Computed values

At the DFT-r2SCAN level, PtAsS (P2_13) shows a volume of 17.9 Å³ per atom. At the DFT-r2SCAN level, D019 WIr3 shows a shear modulus of 211 GPa and a Young's modulus of 534 GPa.